Calculated properties

At the r2SCAN meta-GGA level, a neutral Be-on-Al antisite in Be4CoAl (F-43m) (48-atom cell) shows an avg. 1NN radial relaxation around the defect (+ outward, − inward) of -0.032 Å and a maximum host-atom displacement of 0.042 Å.